{"compound": "Cs2CuAuCl6", "space_group": "I4/mmm", "method": "r2SCAN+rVV10", "distance to the next valence band [eV]": 0.81}
{"compound": "AgBi2In", "space_group": "P4/mmm", "method": "r2SCAN+rVV10", "mean Bader charge (Ag) [e]": -0.07, "mean Bader charge (In) [e]": 0.14, "mean Bader charge (Bi) [e]": -0.04}
{"compound": "B4CaMo3O12", "space_group": "C2", "method": "r2SCAN+U", "elastic constant (C44) [GPa]": 29.6, "elastic constant (C55) [GPa]": 61.7, "elastic constant (C66) [GPa]": 105, "elastic constant (C15) [GPa]": -13.3, "elastic constant (C25) [GPa]": -7.0, "elastic constant (C35) [GPa]": -51.5}
{"compound": "AlIrPdTi", "space_group": "I-4m2", "system": "193Ir Mössbauer spectrum", "method": "r²SCAN", "isomer shift against Ir metal (Ir) [mm/s]": 0.55}
{"compound": "GaO6V2", "space_group": "P42nm", "method": "r2SCAN+U shifted to the HSE06 gap", "refractive index at long wavelengths": 2.65, "electronic permittivity": 7.00, "refractive index at 589 nm": 2.93, "birefringence at long wavelengths": 0.040, "birefringence at 589 nm": 0.097, "onset of direct absorption at 1 per μm [eV]": 2.44}
{"compound": "RbBiSiS4", "space_group": "P21/c", "method": "r2SCAN shifted to the HSE06 gap + spin-orbit coupling", "refractive index at 589 nm (nearly perpendicular to the ab plane)": 2.67, "refractive index at 589 nm (along b)": 2.91, "refractive index at 589 nm (at 9° from a)": 2.97}
{"compound": "HgNaO4Os", "space_group": "Cmcm", "method": "r2SCAN+rVV10", "electron mass (along c) [m_e]": 3.0, "electron mass (along a) [m_e]": 3.3, "electron mass (along b) [m_e]": 7.8}
{"compound": "LaOPPd", "space_group": "P4/nmm", "method": "r²SCAN", "states at the Fermi level per eV per atom of its element (La 5d)": 0.15, "states at the Fermi level per eV per atom of its element (La 4f)": 0.053, "states at the Fermi level per eV per atom of its element (Pd 4d)": 0.40, "states at the Fermi level per eV per atom of its element (P 3p)": 0.63, "states at the Fermi level per eV per atom of its element (O 2p)": 0.037}